formula	system	functional	remark	⁷¹Ga quadrupole coupling C_Q (eQV_zz/h) [MHz]	EFG asymmetry parameter η
amorphous InGaZnO4 (cooled at 3 K/ps)	Ga atom (bonded to 4 O; 2.49 Å from the defect) at interstitial H (charge -1; as a hydroxyl; nearest metals Ga at 2.5 Å, Zn at 2.5 Å, In at 2.6 Å, In at 2.6 Å and Zn at 3.3 Å)	r2SCAN	such values missed their lab check; a learned potential made the glass; it may ionize in a larger cell; metals trap two of the electrons, and in HSE06 such forms are almost never as stable as charge +1	-7.0	0.73
amorphous Ga2O3	Ga atom (with a share of the trapped electrons; neighbours O at 1.92, 1.97, 2.00 and 2.10 Å; nearest metal Ga at 2.43 Å; 5.37 Å from the defect) at interstitial H (charge -1; as a hydroxyl; nearest metals Ga at 2.4 Å, Ga at 2.4 Å, Ga at 2.5 Å, Ga at 2.8 Å and Ga at 3.2 Å)	HSE06 on r²SCAN geometries	such values missed their lab check; a learned potential made the glass; metals trap two of the electrons, and in HSE06 such forms are almost never as stable as charge +1; includes a lasting rearrangement of the glass; the sign means little, as η is near 1	-22.4	0.95